First-principles data

LAK on r²SCAN geometries run on Si3Ge (P-4m2) with B on 12.5% of the Ge sites (1.5×10²¹ cm⁻³), ordered alloy, periodic array of neutral dopants, at the undoped r2SCAN lattice, no spin-orbit coupling (remark: not checked against measurements) finished: carrier group velocity at the Fermi surface divided by that of the pristine host band, corrected for the array's zone folding = 0.99, band-unfolding weight on the Fermi surface = 98 %, B band character at EF = 3.1 %, contribution of the replaced host atom to the band at the Fermi surface before doping = 4.2 %